First-principles data

We ran derived from a search for surface states (r2SCAN+rVV10) on LiIn2S3I [Cm] and found that its share of the slab functional's gap that the face keeps is 100 %.